NaInBr4 (space group P212121); r2SCAN and r2SCAN+rVV10; electronic part of the relative permittivity (εel) 3.24; ε_ionic 3.74; n 1.80; birefringence 0.024; sub-bandgap reflectance 0.082; electronic polarizability 19.2 Å³ per formula unit
gamma-tin nitride, negative charge carriers (e⁻); HSE06+SOC; Seebeck coefficient S at T = 600 K and doping concentration 1e+18 cm⁻³ -330 μV/K; Seebeck coefficient S at T = 600 K and doping concentration 1e+19 cm⁻³ -151 μV/K; Seebeck coefficient S at T = 600 K and doping concentration 1e+20 cm⁻³ -45 μV/K
Sr₇CaRh₂O₁₂ (space group R32); HSE06; electronic part of the relative permittivity (εel) 4.35; n 2.08; birefringence 0.035; sub-bandgap reflectance 0.124; electronic polarizability 40.0 Å³ per formula unit
Ba₂ZnSe₃ (space group Pnma), 600 K; r2SCAN+rVV10; frequency at 50% cumulative lattice thermal conductivity for 100 nm grains 40 cm-1; frequency at 90% cumulative lattice thermal conductivity for 100 nm grains 95 cm-1
rhombohedral Sb2Te3 (space group R-3m), at 300 K; r2SCAN+rVV10; median velocity of phonons carrying heat along the best-conducting direction 1.2 km/s; κ-weighted median phonon lifetime for transport along the most conductive direction 8.5 ps
BaAg2SiSe2S2 (space group C2); r2SCAN and r2SCAN+rVV10; electronic part of the relative permittivity (εel) 6.17; ε_ionic 5.53; n 2.48; birefringence 0.185; sub-bandgap reflectance 0.181; electronic polarizability 29.3 Å³ per formula unit
SrPt₃P (space group P4/nmm); r2SCAN; room-temperature resistivity 180.0 μΩ cm
Sc₂VTe₄ (space group Cm); r2SCAN+rVV10 (remark: may be too low, without LO-TO splitting); upper limit of the phonon spectrum 276 cm-1
Zr₃O₃N₂ (space group Cm); r2SCAN; square of the largest thickness-shear coupling factor k 0.3 %; max. e31,f (clamped film) 0.26 C/m²; maximum piezoelectric energy-harvesting figure of merit (FOM) 0.37 GPa
BaAg₂SnSeS₃ (space group P1); r2SCAN+SOC (remark: The undoped crystal's own electrons and holes change the coefficient by 10 μV/K or more up to 10¹⁸ per cm³ at 900 K, and the second set's often at heavier doping and lower temperature too. Those values hang on the gap, and on giving electrons and holes the same relaxation time. r2SCAN usually makes a gap too narrow. HSE06 gives these bands a gap of 1.21 eV); intrinsic electrical conductivity in the most conductive direction divided by the relaxation time at 600 K 0.0049 ×10¹⁸ per Ω m s; intrinsic electrical conductivity in the most conductive direction divided by the relaxation time at 900 K 0.077 ×10¹⁸ per Ω m s; undoped conductivity-to-relaxation-time ratio in the second most conductive principal direction at 600 K 0.0040 ×10¹⁸ per Ω m s; undoped conductivity-to-relaxation-time ratio in the second most conductive principal direction at 900 K 0.062 ×10¹⁸ per Ω m s; smallest principal value of intrinsic σ/τ at 600 K 0.0023 ×10¹⁸ per Ω m s; smallest principal value of intrinsic σ/τ at 900 K 0.036 ×10¹⁸ per Ω m s
TiSb3S8 (space group R-3m); r2SCAN+rVV10; vibrational free energy F_vib at T = 50 K 36 meV atom⁻¹; vibrational free energy F_vib at T = 100 K 32 meV atom⁻¹; vibrational free energy F_vib at T = 200 K 15 meV atom⁻¹; vibrational free energy F_vib at T = 298 K -12 meV atom⁻¹; vibrational free energy F_vib at T = 600 K -138 meV atom⁻¹; vibrational free energy F_vib at T = 1000 K -363 meV atom⁻¹
GdRh₂B₂C (space group I4/mmm); PBEsol; a-axis resistivity at 300 K 17 μΩ cm; resistivity ρc at T = 300 K 22 μΩ cm